DFT results

| formula | space group | case | theory | result |
|---|---|---|---|---|
| Rb3(SeH)Se | P21/c | (011) surface | r²SCAN+rVV10 | ionization potential 2.88 eV |
| AuScO2 | P6_3/mmc, hexagonal | - | DFT (r2SCAN) | high-frequency dielectric constant 6.61; frequency of the lowest-lying optic mode at the zone centre 46 cm⁻¹; highest Γ-point phonon frequency including LO–TO splitting 696 cm⁻¹ |